Calculated properties

crystal	space group	case	theory	result
1T-HfS2	P-3m1	Se_{S}	r²SCAN+rVV10	net atomic charge of Se from Bader analysis, defect charge state 0 -1.01 e
zinc-blende GaSb	F-43m	Se on Sb's site	r²SCAN+rVV10	net atomic charge of Se from Bader analysis, defect charge state +1 -0.78 e; net atomic charge of Se from Bader analysis, defect charge state 0 -0.76 e